Calculated properties

Formula; Space group; System; Theory; Remark; Result; measured
MgHf₂O₅; Cmcm; (001) surface, t_film = 15.5 Å; HSE06@PBE; -; conduction band minimum below the vacuum level 1.46 eV; -
Hf₂Zr₂S₄TeSe₃; P1; -; rSCAN; -; conduction-band effective mass 1.11 mₑ; -
rock salt strontium sulphide; Fm-3m; (110) surface, t_film = 6.4 Å; PBE0@PBE; -; conduction band minimum below the vacuum level 1.81 eV; -
GaAlN₂; Cm; (010) surface, t_film = 6.3 Å; PBE; -; conduction band minimum below the vacuum level 3.64 eV; -
Al₂PAs; R3m; (11-20) surface, t_film = 6.0 Å; HSEsol; -; calculated electronic band gap 0.95 eV; -
PtSeTe; P3m1; (11-20) surface, t_film = 3.9 Å; PET-OMAD-S (machine-learned potential); -; surface energy 0.72 J/m^2; -
Ge₄Se₃S; -; isolated sheet; HSE06; -; conduction band minimum below the vacuum level 3.10 eV; -
fcc nickel; -; (110) surface, t_film = 8.7 Å; PET-OMat-S (machine-learned potential); -; surface energy 2.45 J/m^2; Ni (Fm-3m): mean surface energy 1.82 J/m²
silicon carbide; P-6m2; -; LDA; -; calculated Eg^dir 1.806 eV; SiC (3C, F-43m): smallest direct gap 5.8 eV (X5v-X1c critical point transition, assigned with band calculation, reflectivity)
MoN; P63/mmc; Mn substituting for Mo (site 1 of 2), 25% Mn; LDA; -; "N(E) within ~0.4 eV of EF 0.494 states/eV per atom; spin polarization near the Fermi level 20.40 %; net spin magnetisation per cell 2.036 μ_B; maximum site-projected spin moment 1.892 μ_B"; -
Al₈Te₂Se₃S₃; Cm; isolated sheet, 2-layer; SCAN; doubtful; ionization potential (IP) 5.39 eV; -
SnGeSe₄; P2/m; isolated sheet, 3-layer; PBE+D3(BJ); -; "nearest-neighbor distance averaged over all atoms 2.617 Å; thickness excluding van der Waals radii 15.05 Å; mean layer spacing 5.950 Å"; -
Nb₂AsP; Imm2; (100) surface, t_film = 8.4 Å; PW91; doubtful: it includes the strain energy of another functional's geometry; surface energy 2.40 J/m^2; -
InGa2AlO6; R3; Ge substituting for In, 1 in 4; PBEsol; -; "a-axis length 5.059 Å; c lattice constant 13.57 Å; average bond length at the dopant site (6 nearest neighbors) 2.071 Å; atomic volume change ΔΩ/Ω0 -0.487 %"; -
sodium hydride; Fm-3m; aluminum dopant on a sodium site, substitution level 1/16; optB88-vdW; doubtful: it includes the strain energy of another functional's geometry; substitution energy E_sub 2.26 eV; -
epsilon-dititanium nitride; P4₂/mnm; (100) surface, t_film = 19.8 Å; PBE; -; work function φ 3.27 eV; -
SnSi₂Ge₃; P3m1; (11-20) surface, film thickness: 4.1 Å, termination: H; PBEsol; doubtful: it includes the strain energy of another functional's geometry; surface energy referenced to the bulk and molecular H₂ 0.212 J/m^2; -
CuH₂; P4₂/mnm; (100) surface, t_film = 12.5 Å; MS2; -; N(E) within ~0.2 eV of EF 0.145 states/eV per atom; -
γ-Y2Si2O7; P21/c; (010) surface, 16.2 Å film; PBE; -; ionization potential (IP) 6.54 eV; -
Ni3Sn2Sb2; C2/m; (001) surface, 15.5 Å film; PBE; -; N(E) within ~0.2 eV of EF 0.496 states/eV per atom; -
VNbO₄; Pmma; neutral vanadium vacancy, 24-atom simulation cell; PBE; -; "N(E) within ~0.4 eV of EF 0.181 states/eV per atom; spin polarization near the Fermi level 18.72 %; net spin magnetisation per cell 2.009 μ_B; maximum site-projected spin moment 0.547 μ_B"; -
Pt₃GeSi; Cmcm; antimony dopant on a germanium site, substitution level 1/6; PBE; -; "a-axis length 3.301 Å; lattice parameter b 12.47 Å; c lattice constant 7.832 Å; average bond length at the dopant site (7 nearest neighbors) 2.696 Å; atomic volume change ΔΩ/Ω0 1.697 %"; -
Mg2Zn3S5; Cm; neutral S vacancy (site 1 of 5), 30-atom cell, from the pure elements; PBE; -; defect formation enthalpy ΔHf 3.75 eV; -
Sn₂ZnO₃; P2₁/m; gallium dopant on a zinc site, substitution level 1/4; PBE+D3(BJ); -; "a-axis length 6.037 Å; lattice parameter b 3.961 Å; c lattice constant 8.601 Å; average bond length at the dopant site (4 nearest neighbors) 2.053 Å; atomic volume change ΔΩ/Ω0 -1.464 %"; -